Mg2SSe (space group P-4m2), (001) biaxial strain, ε = -2% by GGA-PBEsol -> strain perpendicular to the (001) plane 2.797 %
PdPbBi (space group I4mm), (001) biaxial strain, ε = +1% by PBE+D3(BJ) -> strain perpendicular to the (001) plane -0.976 %
Ba2TiSnO6 (space group P4/mmm), (001) biaxial strain, ε = -0.5% by GGA-PBEsol -> strain perpendicular to the (001) plane 0.335 %
PdNi9Al2 (space group P4/mmm), -1% biaxial strain in the (001) plane by GGA-PBE -> strain perpendicular to the (001) plane 1.245 %
scheelite-type yttrium chromate(V), (001) biaxial strain, ε = +1% by GGA-PBE -> strain perpendicular to the (001) plane -0.949 %
AgCu2Ga (space group P4/mmm), (001) biaxial strain, ε = +3% by r²SCAN -> strain perpendicular to the (001) plane -5.031 %
KNi2Se2 (space group I4/mmm), -1% biaxial strain in the (001) plane by GGA-PBEsol -> strain perpendicular to the (001) plane 1.452 %
CaMnAsBi (space group I4/mmm), (001) biaxial strain, ε = +4.5% by GGA-PBE -> strain perpendicular to the (001) plane -3.115 %
Cs2NiO2 (space group I4/mmm), (001) biaxial strain, ε = -2.4% by GGA-PBEsol -> strain perpendicular to the (001) plane 1.946 %
La2Sb (space group I4/mmm), +2% biaxial strain in the (001) plane by GGA-PBE -> strain perpendicular to the (001) plane -1.306 %
rutile tungsten dioxide, (001) biaxial strain, ε = +3% by DFT-LDA -> strain perpendicular to the (001) plane -1.530 %
SiGe3 (space group P-4m2), +1.2% biaxial strain in the (001) plane by GGA-PBEsol -> strain perpendicular to the (001) plane -0.968 %
Ti2Pt2SiGe (space group P-4m2), +0.8% biaxial strain in the (001) plane by GGA-PBE -> strain perpendicular to the (001) plane -0.956 %
yttrium tantalate (YTaO4) (space group I-4m2), (001) biaxial strain, ε = +0.8% by r²SCAN -> strain perpendicular to the (001) plane -0.958 %
La3FeAl2O9 (space group P4/mmm), (001) biaxial strain, ε = -2% by GGA-PBEsol -> strain perpendicular to the (001) plane 1.497 %
TiVO4 (space group I-4m2), (001) biaxial strain, ε = -1.5% by DFT-LDA -> strain perpendicular to the (001) plane 2.898 %
Hf2ZrTiO8 (space group P-42m), +1.2% biaxial strain in the (001) plane by r²SCAN -> strain perpendicular to the (001) plane -0.857 %
Li2TiSiO5 (space group P4/nmm), +0.75% biaxial strain in the (001) plane by GGA-PBEsol -> strain perpendicular to the (001) plane -1.105 %
dizirconium silicide (Zr2Si) (space group I4/mcm), (001) biaxial strain, ε = +4.5% by GGA-PBEsol -> strain perpendicular to the (001) plane -2.509 %
TaNbRu2 (space group P4/mmm), (001) biaxial strain, ε = -1.6% by GGA-PBEsol -> strain perpendicular to the (001) plane 2.107 %
KLaMg2O4 (space group P4/mmm), (001) biaxial strain, ε = +3% by GGA-PBEsol -> strain perpendicular to the (001) plane -0.990 %
AuCuSn8 (space group C222), (001) biaxial strain, ε = -0.5% by GGA-PBE (remark: doubtful) -> strain perpendicular to the (001) plane 0.416 %
CuGaI4 (space group I-4), (001) biaxial strain, ε = +0.75% by GGA-PBEsol -> strain perpendicular to the (001) plane -0.652 %
silver indium selenide (AgInSe2) (space group P4/nmm), (001) biaxial strain, ε = +1.5% by GGA-PBEsol -> strain perpendicular to the (001) plane -2.014 %